DFT results

crystal, system, functional, remark, out-of-plane IR intensity per cell [km/mol]
α-cristobalite SiO2(101) with 4.9 single silanols per nm², "band of the antisymmetric deformation of CH3 bonded to O (6 modes per cell) at the reacting site before the step O-Hf(OMe)3* → O-HfH(OMe)2* + H2C=O (earlier: Hf(OMe)4 monomer binds at O-H and loses OMe as MeOH), 1.6 nm² cell", PBEsol, not checked against measurements, 6.4